Computed values

Task: estimate the DFT-PBEsol result for manganese at the Σ3 (112)[11̄0] symmetric tilt grain boundary in fcc iridium (0.72 nm² per solute atom) (remark: the same calculation in r2SCAN missed its lab check).
Answer: impurity segregation energy from substitutional solution in bulk iridium, energetically most favourable site (negative if bound) -0.02 eV

Task: estimate the RPBE result for Ni at the Ir(111)/TiN(111) coincidence interface with Ti-terminated TiN (A = 1.02 nm² per solute, coincidence lattice of 16:13 surface meshes, azimuthal rotation 13.9°, TiN strained by 0.8% and 0.8%) (remark: not checked against measurements; an idealized interface, with no sites tried inside the TiN).
Answer: impurity segregation energy from substitutional solution in bulk iridium, energetically most favourable site (negative if bound) -0.23 eV